Simulation summary

PET-OMAD-S+D3(BJ) (machine-learned potential) predicts that a freestanding sheet of BiSbSeTe2 in C2/m, no. 12 (3-layer-thick film) has a cleavage energy of 0.71 J/m².

PET-MAD-S 1.6+D3(BJ) (machine-learned potential) predicts that tetragonal KHF2 has an energy of formation of -2.48 eV per atom. When it is measured, the formation enthalpy is -927.7 kJ/mol (298.15 K).

PET-OMat-S (machine-learned potential) gives an Au_Zr^0 center in A15 Zr3Au (32-atom supercell, Zr-rich conditions) a defect formation energy of 1.24 eV.

revPBE predicts that the (100) surface of MnP-type NiSi in Pnma (10.4 Å film) has a density of states within about 0.2 eV of the Fermi level of 0.398 states/eV per atom.

DFT (PBE) predicts that the (100) surface of Zr2Ti2NbN5 in C2/m (18.2 Å film) has a density of states within about 0.2 eV of the Fermi level of 0.415 states/eV per atom.

rev-vdW-DF2 predicts that a V_Se^0 center (site 1 of 4) in PtMo3Se8 in Pmm2, no. 25 (supercell size: 24 atoms, reference: pure elements) (remark: doubtful: it includes the strain energy of another functional's geometry) has a defect formation energy of 1.58 eV.

DFT-LDA predicts that chalcopyrite MgSiAs2 has a volume of 22.8 Å³ per atom.

DFT (PBEsol) gives the (010) surface of Ti2GeSi3 in P2/c (8.3 Å film) a surface energy of 1.70 J/m².

SCAN predicts that TaAs in P-6m2, no. 187 has a density of states within about 0.4 eV of the Fermi level of 0.159 states/eV per atom.

DFT (PBE) predicts that a Te_Pb^0 center in rock-salt PbTe in Fm-3m, no. 225 (32-atom supercell, Te-rich conditions) (remark: doubtful: it includes the strain energy of another functional's geometry) has a defect formation energy of 0.88 eV.

DFT (PBEsol) gives a sheet of MoWTe4 a lattice constant a of 3.494 Å, a mean distance to the nearest neighbour of 2.706 Å, a height between the outermost atoms of 3.613 Å, a mean distance from Mo to its 6 nearest neighbours of 2.706 Å and a mean distance from W to its 6 nearest neighbours of 2.710 Å.

DFT (PBEsol) gives a Li_Au center in PtAu in P-6m2, no. 187 (1 in every 18 substituted) a density of states within about 0.4 eV of the Fermi level of 0.570 states/eV per atom.